Simulation summary

Ba7PdAu4 intermetallic (space group Cm, #8) was studied in DFT-r2SCAN (remark: metallic, and in good metals electrons carry most of the heat), where its bulk over shear modulus equals 2.39, its longitudinal sound speed equals 2.37 km/s, its transverse sound speed equals 1.23 km/s, its mean sound speed equals 1.38 km/s, its Debye temperature equals 120 K and its minimum lattice thermal conductivity equals 0.23 W/(m K).
FeCoRuGe (space group F-43m) was studied in DFT-r2SCAN (remark: metallic, and in good metals electrons carry most of the heat), where its bulk over shear modulus equals 2.74, its longitudinal sound speed equals 5.90 km/s, its transverse sound speed equals 2.92 km/s, its mean sound speed equals 3.28 km/s, its Debye temperature equals 421 K and its minimum lattice thermal conductivity equals 1.2 W/(m K).
Within DFT-r2SCAN, sodium chromium selenide (NaCrSe2) (space group R-3m, #166) is found to have a bulk over shear modulus of 1.53, a longitudinal sound speed of 4.61 km/s, a transverse sound speed of 2.72 km/s, a mean sound speed of 3.02 km/s, a Debye temperature of 327 K and a minimum lattice thermal conductivity of 0.74 W/(m K).
BaPd2Bi (space group Pmmn) was studied in r2SCAN+rVV10 (remark: metallic, and in good metals electrons carry most of the heat), where its bulk over shear modulus equals 3.14, its longitudinal sound speed equals 2.81 km/s, its transverse sound speed equals 1.33 km/s, its mean sound speed equals 1.49 km/s, its Debye temperature equals 150 K and its minimum lattice thermal conductivity equals 0.34 W/(m K).
Ta4Nb3Fe intermetallic (space group P4/mmm, #123) was studied in DFT-r2SCAN (remark: metallic, and in good metals electrons carry most of the heat), where its bulk over shear modulus equals 3.49, its longitudinal sound speed equals 4.51 km/s, its transverse sound speed equals 2.05 km/s, its mean sound speed equals 2.31 km/s, its Debye temperature equals 267 K and its minimum lattice thermal conductivity equals 0.72 W/(m K).
Within DFT-r2SCAN, MgHfNb2N4 (space group P2/m) (remark: metallic, and in good metals electrons carry most of the heat) is found to have a bulk over shear modulus of 1.78, a longitudinal sound speed of 7.41 km/s, a transverse sound speed of 4.20 km/s, a mean sound speed of 4.67 km/s, a Debye temperature of 630 K and a minimum lattice thermal conductivity of 1.8 W/(m K).
Within DFT-r2SCAN, Sc3Ru2RhGa3 intermetallic (space group P-62m, #189) (remark: metallic, and in good metals electrons carry most of the heat) is found to have a bulk over shear modulus of 4.28, a longitudinal sound speed of 4.93 km/s, a transverse sound speed of 2.08 km/s, a mean sound speed of 2.35 km/s, a Debye temperature of 275 K and a minimum lattice thermal conductivity of 0.78 W/(m K).
Zr3N4 (space group Pnma) was studied in DFT-r2SCAN, where its bulk over shear modulus equals 2.13, its longitudinal sound speed equals 7.29 km/s, its transverse sound speed equals 3.92 km/s, its mean sound speed equals 4.37 km/s, its Debye temperature equals 562 K and its minimum lattice thermal conductivity equals 1.6 W/(m K).
Sr2RuCuN (space group P4/mmm) was studied in DFT-r2SCAN (remark: metallic, and in good metals electrons carry most of the heat), where its bulk over shear modulus equals 1.88, its longitudinal sound speed equals 4.74 km/s, its transverse sound speed equals 2.65 km/s, its mean sound speed equals 2.95 km/s, its Debye temperature equals 315 K and its minimum lattice thermal conductivity equals 0.72 W/(m K).
Mg3Ir (space group P63/mmc) was studied in DFT-r2SCAN (remark: metallic, and in good metals electrons carry most of the heat), where its bulk over shear modulus equals 2.56, its longitudinal sound speed equals 4.60 km/s, its transverse sound speed equals 2.33 km/s, its mean sound speed equals 2.61 km/s, its Debye temperature equals 294 K and its minimum lattice thermal conductivity equals 0.74 W/(m K).
bismuth nickel tantalum oxide (BiNiTaO6) (space group P42nm, #102) was studied in r2SCAN+U, where its bulk over shear modulus equals 2.22, its longitudinal sound speed equals 5.80 km/s, its transverse sound speed equals 3.08 km/s, its mean sound speed equals 3.44 km/s, its Debye temperature equals 448 K and its minimum lattice thermal conductivity equals 1.3 W/(m K).
Within DFT-r2SCAN, α-Ba2P2O7 is found to have a bulk over shear modulus of 2.08, a longitudinal sound speed of 4.85 km/s, a transverse sound speed of 2.62 km/s, a mean sound speed of 2.93 km/s, a Debye temperature of 342 K and a minimum lattice thermal conductivity of 0.87 W/(m K).
Within DFT-r2SCAN, GdAuSn intermetallic (space group P63mc, #186) (remark: metallic, and in good metals electrons carry most of the heat) is found to have a bulk over shear modulus of 1.82, a longitudinal sound speed of 3.65 km/s, a transverse sound speed of 2.06 km/s, a mean sound speed of 2.29 km/s, a Debye temperature of 236 K and a minimum lattice thermal conductivity of 0.52 W/(m K).
cesium sulfide (CsS3) (space group P-1, #2) was studied in r2SCAN+rVV10, where its bulk over shear modulus equals 1.84, its longitudinal sound speed equals 2.94 km/s, its transverse sound speed equals 1.65 km/s, its mean sound speed equals 1.84 km/s, its Debye temperature equals 176 K and its minimum lattice thermal conductivity equals 0.36 W/(m K).
Ca8AgSn2 intermetallic (space group C2/m, #12) was studied in DFT-r2SCAN (remark: metallic, and in good metals electrons carry most of the heat), where its bulk over shear modulus equals 1.77, its longitudinal sound speed equals 3.91 km/s, its transverse sound speed equals 2.22 km/s, its mean sound speed equals 2.47 km/s, its Debye temperature equals 230 K and its minimum lattice thermal conductivity equals 0.46 W/(m K).
scheelite-type ScVO4 was studied in DFT-r2SCAN, where its bulk over shear modulus equals 3.33, its longitudinal sound speed equals 7.57 km/s, its transverse sound speed equals 3.51 km/s, its mean sound speed equals 3.95 km/s, its Debye temperature equals 539 K and its minimum lattice thermal conductivity equals 1.7 W/(m K).
lithium aluminum sulfide (Li5AlS4) (space group P21/m, #11) was studied in DFT-r2SCAN, where its bulk over shear modulus equals 2.04, its longitudinal sound speed equals 5.65 km/s, its transverse sound speed equals 3.08 km/s, its mean sound speed equals 3.43 km/s, its Debye temperature equals 400 K and its minimum lattice thermal conductivity equals 1.0 W/(m K).
hafnium iron germanide (Hf2FeGe) (space group P21/m, #11) was studied in DFT-r2SCAN (remark: metallic, and in good metals electrons carry most of the heat), where its bulk over shear modulus equals 2.19, its longitudinal sound speed equals 4.39 km/s, its transverse sound speed equals 2.34 km/s, its mean sound speed equals 2.61 km/s, its Debye temperature equals 300 K and its minimum lattice thermal conductivity equals 0.75 W/(m K).
Within DFT-r2SCAN, Li2EuGeSe4 (space group I-42m, #121) is found to have a bulk over shear modulus of 1.77, a longitudinal sound speed of 3.70 km/s, a transverse sound speed of 2.10 km/s, a mean sound speed of 2.34 km/s, a Debye temperature of 242 K and a minimum lattice thermal conductivity of 0.53 W/(m K).
lanthanum ruthenium gallium germanide (La2RuGa2Ge4) (space group I4/mmm, #139) was studied in DFT-r2SCAN (remark: metallic, and in good metals electrons carry most of the heat), where its bulk over shear modulus equals 2.10, its longitudinal sound speed equals 4.54 km/s, its transverse sound speed equals 2.45 km/s, its mean sound speed equals 2.74 km/s, its Debye temperature equals 300 K and its minimum lattice thermal conductivity equals 0.71 W/(m K).
Within DFT-r2SCAN, lanthanum yttrium oxide (La3Y13O24) (space group P1, #1) is found to have a bulk over shear modulus of 2.39, a longitudinal sound speed of 6.49 km/s, a transverse sound speed of 3.36 km/s, a mean sound speed of 3.76 km/s, a Debye temperature of 449 K and a minimum lattice thermal conductivity of 1.2 W/(m K).
Sc6Ge2BiSe3 (space group C2/m, #12) was studied in DFT-r2SCAN (remark: metallic, and in good metals electrons carry most of the heat), where its bulk over shear modulus equals 1.55, its longitudinal sound speed equals 5.11 km/s, its transverse sound speed equals 3.01 km/s, its mean sound speed equals 3.33 km/s, its Debye temperature equals 355 K and its minimum lattice thermal conductivity equals 0.79 W/(m K).
Within DFT-r2SCAN, ordered Hf0.5Ti0.5Zn (space group P4/mmm, #123) (remark: metallic, and in good metals electrons carry most of the heat) is found to have a bulk over shear modulus of 2.16, a longitudinal sound speed of 4.73 km/s, a transverse sound speed of 2.53 km/s, a mean sound speed of 2.83 km/s, a Debye temperature of 331 K and a minimum lattice thermal conductivity of 0.84 W/(m K).
Within DFT-r2SCAN, Nb6VNi intermetallic (space group I4/mmm, #139) (remark: metallic, and in good metals electrons carry most of the heat) is found to have a bulk over shear modulus of 3.92, a longitudinal sound speed of 5.27 km/s, a transverse sound speed of 2.30 km/s, a mean sound speed of 2.60 km/s, a Debye temperature of 303 K and a minimum lattice thermal conductivity of 0.84 W/(m K).